Simulation summary

r²SCAN predicts that monoclinic Ta₂CoIrGe₂ in Pm has a formation energy from the elements of -0.56 eV/atom.
r2SCAN+U gives orthorhombic MnVSbO₆ in Pbcn a V_zz at the Mn nucleus of -1.31 ×10²¹ V/m², an EFG asymmetry parameter η at the Mn site of 0.13, a magnitude of the Mn quadrupole coupling constant of 10.4 MHz, a Mn NQR frequency ν_NQR (highest line) of 3.12 MHz, a V_zz at the V nucleus of 4.49 ×10²¹ V/m² and an EFG asymmetry parameter η at the V site of 0.13.
r²SCAN predicts that orthorhombic La₅Sn₁₁ in Immm has a real part of the dielectric constant at a wavelength of 633 nm of -3.2 and an imaginary part of the dielectric function at 633 nm of 19.
r²SCAN predicts that rhombohedral Cs₂Ce(BO₃)₂ in R3̄m has a formation energy from the elements of -2.75 eV/atom.